Simulation summary

Within PBEsol on rescaled r2SCAN geometries, Ti on one Mo site paired with F displaced from the center of a second, vacant Mo site in cubic molybdenum (#229) (108-site cell, d_pair = 3.38 Å, site-to-site distance 2.73 Å, no host neighbors in common, CN(F–Mo) = 5) (remark: the same calculation in r2SCAN missed its lab check on indium's pairs in Cu and Ag; may include binding to the vacancy beside F) is found to have a binding energy (positive if they attract) of -0.185 eV.
The Cu_Ru–S_Ru defect pair in hexagonal ruthenium metal (#194) (supercell of 96 sites, pair distance 2.86 Å, ideal sites 2.71 Å apart, 3 shared host neighbours) was studied in PBEsol on rescaled r2SCAN geometries (remark: the same calculation in r2SCAN missed its lab check on indium's pairs in Cu and Ag), where its binding energy (positive if they attract) equals 0.302 eV.